rev-vdW-DF2//r2SCAN+rVV10 run on Si(100)-(2×1), with one NH2 and one H on each dimer, and every NH2 on the same side of the row, reaction N-H* + BCl3 → N-BCl2* + HCl (first ligand exchange), 1.18 nm² cell (remark: r2SCAN+rVV10 missed its lab check on barriers) finished: E(TS) − E(adsorbed reactants) = 0.31 eV, energy of the activated complex with the isolated reactants taken as zero = -1.17 eV, reverse barrier (from an intermediate) = 0.37 eV, effective barrier with desorption included (largest climb from any state to a later one along the reaction path) = 0.90 eV
ωB97M-V//ωB97X-D3(BJ) run on gaseous OsF2⁻, anion of: osmium difluoride finished: multiplicity of the electronic ground state = 4